Computed values

Crystal  Symmetry  Case  Method  Mean distance to the nearest neighbour [Å]  Distance between the film's outermost nuclei [Å]  Shortest distance between two atoms [Å]
ordered Ge0.5Si0.5O2  P2/c  (001)-oriented surface, slab thickness = 7.0 Å  GGA-PBE  1.724  6.619  1.652